First-principles data

Sc₃IrCuNiAl₃ [P6̄2m], in the unit cell of Y₃IrCuNiAl₃ by r²SCAN → mean distance to the nearest neighbour 2.713 Å, mean distance from the Sc site to its 11 nearest neighbours 3.070 Å